Computed values

A neutral carbon interstitial (C_i) in Hf5Ge3N (space group P63/mcm) (36-atom cell, μ_i = μ_i(pure element)) was studied in DFT (r2SCAN), where its defect formation energy equals 1.83 eV. A neutral nitrogen interstitial (N_i) in RhPtNiAl3 (space group P4mm) (24-atom cell, μ_i = μ_i(pure element)) was studied in DFT (r2SCAN), where its defect formation energy equals 1.08 eV. Within DFT (r2SCAN), neutral gold on the gallium site (AuGa) (4-fold site) in Ca2MgAu4Ga3 (space group P-4m2) (30-atom cell, μ_i = μ_i(pure element)) is found to have a defect formation energy of 0.11 eV. A neutral arsenic self-interstitial (As_i) in Cs2As3 (space group Fmmm) (30-atom supercell, Cs-rich conditions) was studied in DFT (LDA) (remark: doubtful: it includes the strain energy of another functional's geometry), where its defect formation energy equals 1.55 eV. A neutral indium-site vacancy (VIn) (site 3 of 5) in In2PAs (space group Pmm2) (32-atom cell, μ_i = μ_i(pure element)) was studied in hybrid DFT (HSE06) (remark: doubtful: it includes the strain energy of another functional's geometry), where its defect formation energy equals 4.54 eV. Within r2SCAN+D3(BJ), a neutral vanadium-site vacancy (v_V) (3-fold site) in V4C2Si (space group Cmcm) (42-atom cell, μ_i = μ_i(pure element)) (remark: doubtful: it includes the strain energy of another functional's geometry) is found to have a defect formation energy of 3.63 eV. Within DFT (PBEsol), a neutral vanadium-site vacancy (v_V) in AgVF6 (space group R-3) (32-atom cell, μ_i = μ_i(pure element)) is found to have a defect formation energy of 14.76 eV. A neutral zinc self-interstitial (Zn_i) in SrZn2P2 (space group P-3m1) (30-atom cell, μ_i = μ_i(pure element)) was studied in PET-MAD-S 1.6 (machine-learned potential), where its defect formation energy equals 2.23 eV. A neutral sulfur-site vacancy (VS) (site 2 of 4) in MgZn3S2Se2 (space group P3m1) (64-atom cell, μ_i = μ_i(pure element)) was studied in SOGGA (remark: doubtful: it includes the strain energy of another functional's geometry), where its defect formation energy equals 3.74 eV. Within DFT (PBEsol), a neutral Sr vacancy in SrTiO3 (space group R-3c) (40-atom cell, from the pure elements) is found to have a defect formation energy of 8.82 eV. Within DFT (PBEsol), a neutral scandium-site vacancy (VSc) (site 1 of 2) in Sc2GaAl3N6 (space group P3m1) (48-atom cell, μ_i = μ_i(pure element)) (remark: doubtful) is found to have a defect formation energy of 8.90 eV. Neutral hafnium on the magnesium site (HfMg) (13-fold site) in Mg2Hf2Pt3 (space group R3m) (28-atom cell, μ_i = μ_i(pure element)) was studied in DFT (r2SCAN), where its defect formation energy equals 0.84 eV. A neutral chromium-site vacancy (VCr) in ZrCrB (space group P4/nmm) (24-atom cell, μ_i = μ_i(pure element)) was studied in DFT (PBEsol), where its defect formation energy equals 2.88 eV. Neutral niobium on the molybdenum site (NbMo) in NbWMoS6 (space group P3m1) (36-atom cell, μ_i = μ_i(pure element)) was studied in r2SCAN+D3(BJ), where its defect formation energy equals -0.72 eV. Within DFT (r2SCAN), a neutral palladium self-interstitial (Pd_i) in PdTe (space group R3m) (30-atom supercell, Te-rich conditions) is found to have a defect formation energy of 0.94 eV. Within DFT (PBEsol), a neutral palladium-site vacancy (VPd) in Ti4PdS8 (space group F-43m) (52-atom cell, μ_i = μ_i(pure element)) is found to have a defect formation energy of 0.22 eV. Neutral tin on the copper site (SnCu) in Pd2CuSn (space group P4/mmm) (32-atom cell, μ_i = μ_i(pure element)) was studied in PET-OMat-S (machine-learned potential), where its defect formation energy equals 0.86 eV. A neutral gold-site vacancy (VAu) in NaAuSe2 (space group P21/c) (32-atom cell, μ_i = μ_i(pure element)) was studied in r2SCAN+D3(BJ) (remark: doubtful: it includes the strain energy of another functional's geometry), where its defect formation energy equals 2.08 eV. Within DFT (r2SCAN), a neutral boron interstitial (B_i) in CaPt2 (space group P63/mmc) (36-atom supercell, Pt-rich conditions) is found to have a defect formation energy of 0.93 eV. Within vdW-DF-cx, neutral titanium on the indium site (TiIn) in Ti6InBi (space group Amm2) (32-atom cell, μ_i = μ_i(pure element)) (remark: doubtful: it includes the strain energy of another functional's geometry) is found to have a defect formation energy of 0.76 eV. Within DFT (PBEsol), neutral calcium on the lanthanum site (CaLa) (site 1 of 2) in CaLa4Ag5 (space group P4/mmm) (40-atom cell, μ_i = μ_i(pure element)) is found to have a defect formation energy of -0.13 eV. A neutral oxygen-site vacancy (VO) (4-fold site) in BaH4O3 (space group Pmc21) (32-atom cell, μ_i = μ_i(pure element)) was studied in DFT (r2SCAN), where its defect formation energy equals 3.75 eV. A neutral chlorine-site vacancy (VCl) (site 2 of 2) in Na2LiScCl6 (space group R3) (40-atom cell, μ_i = μ_i(pure element)) was studied in hybrid DFT (HSE06) (remark: doubtful: it includes the strain energy of another functional's geometry), where its defect formation energy equals 4.15 eV. Within r2SCAN+SOC, a neutral aluminum-site vacancy (VAl) (site 2 of 2) in Al4AsSb3 (space group I-42m) (32-atom cell, μ_i = μ_i(pure element)) (remark: doubtful: it includes the strain energy of another functional's geometry) is found to have a defect formation energy of 3.11 eV. Neutral chromium on the tungsten site (CrW) in CrTiWN3 (space group P3m1) (24-atom cell, μ_i = μ_i(pure element)) was studied in vdW-DF2 (remark: doubtful: it includes the strain energy of another functional's geometry), where its defect formation energy equals -0.70 eV. A neutral scandium-site vacancy (VSc) (site 2 of 2) in Y2Sc3GaN6 (space group C2/m) (36-atom cell, μ_i = μ_i(pure element)) was studied in DFT (PBEsol) (remark: doubtful: it relaxed to a cell whose proportions differ from the given one's by over 8%), where its defect formation energy equals 9.13 eV. Within DFT (PBEsol), a neutral gallium-site vacancy (VGa) (site 2 of 8) in Ga8P5As3 (space group P3m1) (48-atom cell, μ_i = μ_i(pure element)) (remark: doubtful) is found to have a defect formation energy of 4.13 eV. Within DFT (PBEsol), neutral tantalum on the titanium site (TaTi) (next to 6 Ta, 4 Ti and 4 W) in Ti5Ta5W2 (space group C2/m) (36-atom cell, μ_i = μ_i(pure element)) is found to have a defect formation energy of -0.09 eV. Within DFT (PBEsol), a neutral cobalt self-interstitial (Co_i) in LaCoNi (space group P-6m2) (24-atom cell, μ_i = μ_i(pure element)) is found to have a defect formation energy of 1.54 eV. Within r2SCAN+D3(BJ), a neutral Cu interstitial in MoVS3Se (space group Pmm2) (24-atom cell, from the pure elements) is found to have a defect formation energy of -0.55 eV. Within DFT (PBEsol), a neutral N vacancy in Mg3MnN3 (space group P-3) (42-atom cell, from the pure elements) is found to have a defect formation energy of 2.80 eV. A neutral magnesium self-interstitial (Mg_i) in Mg2Cd3S4Te (space group R3m) (40-atom cell, μ_i = μ_i(pure element)) was studied in DFT (LDA) (remark: doubtful: it includes the strain energy of another functional's geometry), where its defect formation energy equals 1.29 eV.